DFT results

When the reaction MoF6 → MoF5* + F* on hydroxylated monoclinic HfO2(-111) surface with 2.3 terminal and 2.3 bridging OH groups per nm² (surface cell area 1.31 nm²) is calculated with optB88-vdW//r²SCAN+rVV10 (remark: not checked against measurements; other bonds change too), the E(adsorbed products) − E(separated reactants) is -2.05 eV.

When the reaction RuCpEt(CO)2 → Ru(C5H5)Et(CO)* + CO* (RuCpEt(CO)2 = dicarbonyl(cyclopentadienyl)(ethyl)ruthenium) at a full inhibitor layer of bis(dimethylamino)dimethylsilane (bound by SiMe2(NMe2)2 → SiC4H12N* + C2H6N*; 1.1 per nm²) on clean TiN(100) surface (surface cell area 1.78 nm²) is calculated with rev-vdW-DF2//r²SCAN+rVV10 (remark: not checked against measurements; its electronic state is in doubt), the E(adsorbed products) − E(separated reactants) is 0.59 eV.

We ran ωB97M-V//r²SCAN+rVV10 on the reaction O-H* + Ru(EtCp)(NC4H4) → O-Ru(EtCp)* + pyrrole (Ru(EtCp)(NC4H4) = (ethylcyclopentadienyl)(pyrrolyl)ruthenium) at a full inhibitor layer of (dimethylamino)trimethylsilane (bound by SiMe3(NMe2) + H* → SiC3H9* + C2H7N; 2.8 per nm²), less one molecule per cell, on amorphous SiO2 with 4.1 OH per nm² (1.45 nm² cell) (remark: not checked against measurements; one patch of a glass that a learned potential made; the slab has a lower form) and found that its E(adsorbed products) − E(separated reactants) is -0.25 eV and its reaction energy from the separated reactants to the separated products is 1.02 eV.

When the reaction [C4H9S]* + MoCl5 → Cl* + [C4H9S]MoCl4 at a full inhibitor layer of butanethiol (bound by BuSH + NH2* → C4H9S* + NH3; 3.4 per nm²), less one molecule per cell, on (NH2 + H)/Si(100)-(2×1) (1 NH2 and 1 H per dimer, all NH2 on the same side of the row) (surface cell area 1.18 nm²) is calculated with HSE06-D3(BJ)//r²SCAN+rVV10 (remark: not checked against measurements), the reaction energy from the separated reactants to the separated products is -0.32 eV.

We ran r²SCAN+rVV10 on the reaction Ru(acac)3 → Ru(acac)2* + acac* (Ru(acac)3 = tris(acetylacetonato)ruthenium) at a full inhibitor layer of bis(dimethylamino)dimethylsilane (bound by SiMe2(NMe2)2 → SiC6H17N2* + ½ H2; 1.9 per nm²), less one molecule per cell, on clean Ru(0001) (surface cell area 1.57 nm²) (remark: not checked against measurements) and found that its E(adsorbed products) − E(separated reactants) is -1.43 eV.

When the reaction MoCl5 → MoCl5* (between the inhibitors) at a full inhibitor layer of (dimethylamino)trimethylsilane (bound by SiMe3(NMe2) → SiC5H14N* + ½ H2; 1.9 per nm²) on bare Ir(111) (1.59 nm² cell) is calculated with rev-vdW-DF2//r²SCAN+rVV10 (remark: not checked against measurements; the inhibitors move aside, over an unknown barrier), the E(adsorbed products) − E(separated reactants) is -2.50 eV.

When the reaction Ru(acac)(CO)2* + H2 → RuH(CO)2* + Hacac on amorphous MoO3 with 4.1 OH per nm² (a model of molybdenum's native oxide), carrying the product of O-H* + Ru(acac)2(CO)2 → O-Ru(acac)(CO)2* + Hacac (surface cell area 1.46 nm²) is calculated with optB88-vdW//r²SCAN+rVV10 (remark: not checked against measurements; one patch of a glass that a learned potential made; the precursor's own reaction is doubtful), the E(adsorbed products) − E(separated reactants) is -0.18 eV, the reaction energy from the separated reactants to the separated products is 1.12 eV and the E_des of the gaseous product is 1.30 eV.

We ran optB88-vdW//r²SCAN+rVV10 on the reaction Ru(acac)2(CO)2 → Ru(acac)2(CO)* + CO (Ru(acac)2(CO)2 = bis(acetylacetonato)dicarbonylruthenium) on a-TiO2 slab with 4.1 surface OH per nm² (surface cell area 1.46 nm²) (remark: not checked against measurements; one patch of a glass that a learned potential made) and found that its E(adsorbed products) − E(separated reactants) is -0.63 eV, its reaction energy from the separated reactants to the separated products is -0.42 eV and its E_des of the gaseous product is 0.21 eV.

When the reaction Mo(CO)6 → MoC6O6* (in which the surface's O-H bond parts) on wurtzite ZnO(0001) surface hydroxylated with 5.6 OH/nm² at bridging sites (surface cell area 1.08 nm²) is calculated with r²SCAN+rVV10 (remark: not checked against measurements; the polar slab has an unscreened field), the reaction energy before product desorption, relative to the separated reactants, with the surface annealed is -1.46 eV.

When the reaction Ta(NtBu)(NMe2)3 → C10H26N4Ta* + H* (by C-H scission; Ta(NtBu)(NMe2)3 = (tert-butylimido)tris(dimethylamido)tantalum) at a full inhibitor layer of aniline (bound by aniline → C6H6N* + ½ H2; 2.6 per nm²) on clean Mo(110) (surface cell area 1.54 nm²) is calculated with r²SCAN+rVV10 (remark: not checked against measurements; other bonds change too), the E(adsorbed products) − E(separated reactants) is -0.89 eV.

When the reaction HfCl4 → HfCl3* + Cl* at a full inhibitor layer of pinacolborane (bound by HBpin → BC6H12O2* + ½ H2; 2.7 per nm²) on bare W(110) (1.48 nm² cell) is calculated with optB88-vdW//r²SCAN+rVV10 (remark: not checked against measurements; the inhibitors move aside, over an unknown barrier), the E(adsorbed products) − E(separated reactants) is -0.24 eV.

We ran r²SCAN+rVV10 on the reaction [C5H7O2]* + CoCp(CO)2 → [C5H7O2]Co(C5H5)(CO)* + CO (CoCp(CO)2 = dicarbonyl(cyclopentadienyl)cobalt) at a full inhibitor layer of acetylacetone (enol) (bound by Hacac → C5H7O2* + ½ H2; 2.7 per nm²) on clean Cu(111) (surface cell area 1.48 nm²) (remark: not checked against measurements) and found that its E(adsorbed products) − E(separated reactants) is 1.20 eV and its reaction energy from the separated reactants to the separated products is 1.67 eV.

We ran optB88-vdW//r²SCAN+rVV10 on the reaction O-H* + HfCl4 → O-HfCl3* + HCl at a full inhibitor layer of butylphosphonic acid (bound by BuPO3H2 → PC4H10O3* + H*; 2.8 per nm²) on wurtzite CoO(0001) with 5.7 bridging OH per nm² (a model of native cobalt oxide) (surface cell area 1.40 nm²) (remark: not checked against measurements; other bonds change too; this method nearly closes the oxide's gap) and found that its E(adsorbed products) − E(separated reactants) is -1.80 eV and its reaction energy from the separated reactants to the separated products is -1.41 eV.

We ran HSE06-D3(BJ)//r²SCAN+rVV10 on the reaction Ru(tmm)(CO)3 → Ru(tmm)(CO)2* + CO (Ru(tmm)(CO)3 = tricarbonyl(trimethylenemethane)ruthenium) at a full inhibitor layer of aniline (bound by aniline → C6H6N* + H*; 2.7 per nm²) on bare amorphous Al2O3 substrate (surface cell area 1.11 nm²) (remark: not checked against measurements; one patch of a glass that a learned potential made) and found that its E(adsorbed products) − E(separated reactants) is 1.67 eV and its reaction energy from the separated reactants to the separated products is 1.42 eV.

We ran rev-vdW-DF2//r²SCAN+rVV10 on the reaction SiMe3(NMe2) → SiMe3* + NMe2* (SiMe3(NMe2) = (dimethylamino)trimethylsilane) on bare cubic TaN(100), distorted (1.54 nm² cell) (remark: not checked against measurements; a structure isn't fully relaxed; its electronic state is in doubt; the ideal slab's distortion is peculiar to this cell) and found that its E(adsorbed products) − E(separated reactants) is -1.13 eV.

We ran r²SCAN+rVV10 on the reaction [C6H5O]* + Ru(tmm)(CO)3 → [C6H5O]Ru(tmm)(CO)2* + CO (Ru(tmm)(CO)3 = tricarbonyl(trimethylenemethane)ruthenium) at a full inhibitor layer of phenol (bound by phenol → C6H5O* + H*; 1.7 per nm²), less one molecule per cell, on amorphous Si3N4, surface groups: 4.3 NH2/nm² + 4.3 NH/nm² (surface cell area 1.16 nm²) (remark: not checked against measurements; its edge-sharing tetrahedra may be unusually reactive; one patch of a glass that a learned potential made; the slab has a lower form) and found that its E(adsorbed products) − E(separated reactants) is 1.02 eV and its reaction energy from the separated reactants to the separated products is 1.31 eV.

We ran r²SCAN+rVV10 on the reaction O-H* + Ru(PhEt)(Et-chd) → O-Ru(Et-chd)(PhEt·H)* (Ru(PhEt)(Et-chd) = (1-ethyl-1,4-cyclohexadiene)(ethylbenzene)ruthenium) on amorphous InGaZnO4 with 6.9 OH per nm² (1.16 nm² cell) (remark: not checked against measurements; one patch of a glass that a learned potential made; the slab has a lower form) and found that its E(adsorbed products) − E(separated reactants) is -0.60 eV.

When the reaction Ge-H* + MoOCl4 → Ge-Cl* + MoHOCl3 on Si0.5Ge0.5(100) with OH on each dimer's Si and H on its Ge, on alternate sides of the row (surface cell area 1.22 nm²) is calculated with optB88-vdW//r²SCAN+rVV10 (remark: not checked against measurements; one random arrangement of the alloy), the E(adsorbed products) − E(separated reactants) is -1.06 eV, the reaction energy from the separated reactants to the separated products is -0.28 eV and the E_des of the gaseous product is 0.78 eV.

We ran r²SCAN+rVV10 on the reaction O-H* + Ru(EtCp)(dmpd) → O-Ru(dmpd)* + EtCpH (Ru(EtCp)(dmpd) = (2,4-dimethylpentadienyl)(ethylcyclopentadienyl)ruthenium) on amorphous WO3 surface bearing 4.1 OH groups per square nanometer, a model of the native oxide on W metal (surface cell area 1.46 nm²) (remark: not checked against measurements; one patch of a glass that a learned potential made) and found that its E(adsorbed products) − E(separated reactants) is -0.55 eV, its reaction energy from the separated reactants to the separated products is 0.25 eV and its E_des of the gaseous product is 0.80 eV.

When the reaction Ru(cymene)(chd) → C16H21Ru* + H* (by C-H scission, and then H2O leaves to the gas, taking the surface's OH with it; Ru(cymene)(chd) = (1,3-cyclohexadiene)(p-cymene)ruthenium) on native copper oxide modeled as Cu2O(100) with 5.6 bridging OH nm⁻² (surface cell area 1.43 nm²) is calculated with r²SCAN+rVV10 (remark: not checked against measurements), the reaction energy from the separated reactants to the separated products is -0.72 eV.

When the reaction O-H* + Ru(EtCp)2 → O-Ru(EtCp)* + EtCpH (Ru(EtCp)2 = bis(ethylcyclopentadienyl)ruthenium) at a full inhibitor layer of acetylacetone (enol) (bound by Hacac + OH* → C5H7O2* + H2O; 2.5 per nm²), less one molecule per cell, on disordered RuO2/Ru(0001) with 3.8 OH nm⁻², a stand-in for ruthenium's native oxide (surface cell area 1.57 nm²) is calculated with optB88-vdW//r²SCAN+rVV10 (remark: not checked against measurements; its electronic state is in doubt; one patch of a glass that a learned potential made), the E(adsorbed products) − E(separated reactants) is 0.05 eV and the reaction energy from the separated reactants to the separated products is 0.63 eV.

When the reaction Co(CO)3(NO) → Co(CO)3* + NO* on clean Co(0001) (surface cell area 0.84 nm²) is calculated with rev-vdW-DF2//r²SCAN+rVV10 (remark: not checked against measurements), the reaction energy before product desorption, relative to the separated reactants, with the surface annealed is -2.47 eV.